Simulation summary

| formula | space group | theory | remark | formation enthalpy [eV per atom] |
|---|---|---|---|---|
| Ca2PdIn | P4/mmm | PET-OMat-S (machine-learned potential) | doubtful: it relaxed to a cell whose proportions differ from the given one's by over 8% | -0.56 |
| Sn5PbTe6 | P-31m | PET-OMat-S (machine-learned potential) | - | -0.28 |
| Li2MgGa | Fm-3m | PET-OMAD-S (machine-learned potential) | - | -0.21 |
| BaPtAuIn | R3m | r2SCAN | - | -0.72 |
| BeCdSe2 | Pna21 | PBEsol | - | -0.66 |
| BaPdZnGa | R3m | PBEsol | - | -0.50 |
| ordered Cd0.2Zn0.8S0.2Te0.8 | I-4 | MACE-MPA-0 (machine-learned potential) | - | -0.53 |
| CdHg6S7 | R3m | LDA | doubtful: it includes the strain energy of another functional's geometry | -0.38 |